Calculated properties

| Crystal | System | Functional | Remark | Result |
|---|---|---|---|---|
| post-reaction adduct of the vapor-phase silylation Ta(N(CH3)2)5 + SiH2Cl2 → Ta(N(CH3)2)4(SiHCl2) + HN(CH3)2 | spin singlet | ωB97X-D3(BJ) | - | H-N distance (bond that the reaction forms) 1.02 Å; H-N Mayer bond order (bond that the reaction forms) 0.92 |
| gas-phase addition pathway from RuOF4 + NH3 to Ru(NH2)(OH)F4 | - | ωB97X-D3(BJ) | spin-contaminated | H-N distance (broken bond, in the product) 4.36 Å; Ru-N Mayer bond order (new bond in the product) 0.56 |
| intermediate of the gas-phase protolysis Ti(N(CH3)2)3Cp + HCOOH → Ti(N(CH3)2)2(HCOO)Cp + HN(CH3)2 | spin multiplicity 1, reacting bonds limited to the existing Ti-N and the new H-N | ωB97X-D3(BJ) | - | H-N distance (bond that the reaction forms) 1.07 Å; H-N Mayer bond order (bond that the reaction forms) 0.76 |